DFT results

| Crystal | Space group | Case | Functional | Remark | Highest optical phonon frequency at Γ [1/cm] |
|---|---|---|---|---|---|
| InPd6Y2 | P-3m1, No. 164 | - | r2SCAN | without LO-TO splitting | 259 |
| ZnY3Mg3Si2 | P-62m, No. 189 | - | PBEsol | without LO-TO splitting | 304 |
| Zr5CrN6 | C2/m | - | SevenNet-0 (machine-learned potential) | not the ground state; without LO-TO splitting | 501 |
| S2As2O9 | P21/c | at 0.5 GPa | MACE-MPA-0+D3(BJ) (machine-learned potential) | without LO-TO splitting | 1225 |
| Na2PdCl6 | R-3 | - | r2SCAN+D3(BJ) | without LO-TO splitting | 337 |
| Pt8SbP2 | C2/m, No. 12 | - | PBEsol | without LO-TO splitting | 385 |
| Al5GaP6 | P31m, No. 157 | uniaxially strained by +1% along [11-20] | PBEsol | without LO-TO splitting | 431 |
| CoNi2Si | F-43m, No. 216 | - | HSEsol | without LO-TO splitting | 319 |
| Cu3Cr | Pm-3m, No. 221 | - | PET-OMat-S (machine-learned potential) | not the ground state; without LO-TO splitting | 256 |
| Sc3Se2S2 | C2/m, No. 12 | - | MACE-MPA-0 (machine-learned potential) | without LO-TO splitting | 294 |
| Mg3AgFe2 | P4/mmm, No. 123 | - | HSE06 | doubtful; without LO-TO splitting | 245 |
| Cu2Ni3Ag | P-3m1, No. 164 | - | PBEsol | without LO-TO splitting | 283 |
| Ge2Si7C3 | Cm, No. 8 | - | PET-MAD-S 1.6 (machine-learned potential) | without LO-TO splitting | 775 |
| GaNi5P | P4/mmm, No. 123 | - | PBEsol | without LO-TO splitting | 408 |
| MnFe3B4 | Pmm2 | - | PBEsol | without LO-TO splitting | 762 |
| Cs2SeI6 | Fm-3m | - | N12 | without LO-TO splitting | 171 |
| C11H20P2O3 | P1, No. 1 | - | r2SCAN+D3(BJ) | doubtful: the cell isn't fully relaxed; without LO-TO splitting | 3143 |
| CdZrO3 | R-3c | - | MACE-MPA-0 (machine-learned potential) | without LO-TO splitting | 706 |
| Sc4SbTe2Se | I4/mmm, No. 139 | - | MACE-MPA-0 (machine-learned potential) | without LO-TO splitting | 213 |
| ordered AlAs0.8Sb0.2 | I-4, No. 82 | - | PET-MAD-S 1.6 (machine-learned potential) | without LO-TO splitting | 346 |
| Pd4TaW | P4/mmm, No. 123 | - | EAM (force field) | doubtful: it relaxed to a cell whose proportions differ from the given one's by over 8%; without LO-TO splitting | 184 |
| In2MgSe2Te2 | C2, No. 5 | - | PBEsol | without LO-TO splitting | 263 |
| Pt4Co2Pd2Fe | Cm, No. 8 | - | PET-OMat-S (machine-learned potential) | without LO-TO splitting | 210 |
| Sc2Sr3O5Te | P4/mmm, No. 123 | - | SevenNet-l3i5 (machine-learned potential) | without LO-TO splitting | 682 |
| C8H10N2O3 | Cc | at 2 GPa | r2SCAN+D3(BJ) | without LO-TO splitting | 3300 |
| In2GeF6 | C2/m, No. 12 | - | PET-OMat-S (machine-learned potential) | without LO-TO splitting | 547 |
| BaSrRhSn | R3m | - | PET-OMat-S (machine-learned potential) | without LO-TO splitting | 180 |
| Si2H2Cl4 | P2_1/c, No. 14 | 6 GPa | rVV10 | without LO-TO splitting | 2312 |
| ordered Ba0.5Sr0.5SnBr6 | R-3m, No. 166 | - | SevenNet-0 (machine-learned potential) | doubtful: it relaxed to a cell whose proportions differ from the given one's by over 8%; without LO-TO splitting | 200 |
| NbAlCN | C2/m, No. 12 | - | MACE-MPA-0 (machine-learned potential) | without LO-TO splitting | 589 |
| C6H16ClIN2Zn | C2/c, No. 15 | 3 GPa | r2SCAN+D3(BJ) | without LO-TO splitting | 3200 |
| Ti3CrCN | Amm2 | - | MACE-MPA-0 (machine-learned potential) | without LO-TO splitting | 563 |